We ran MS-B86bl on Cr replacing Pt in monoclinic HfZrPtSe₆ (Cm, no. 8) (25% Cr doping) (remark: doubtful: the moment doesn't fit the electron count, so bands are partly filled on this k-mesh) and found that its net spin moment of the cell is 2.842 μB and its largest spin moment on one atom is 2.930 μB.